DFT results

Al4CaNi2Sc (010) surface (Amm2), film 10.0 angstroms in thickness by HSE06 hybrid DFT (remark: doubtful: it includes the strain energy of another functional's geometry) -> surface energy γ 1.59 J m-2
Al3Cu4W (110) surface (P4/mmm), film 9.7 angstroms in thickness by DFT (PBEsol) -> surface energy γ 1.61 J m-2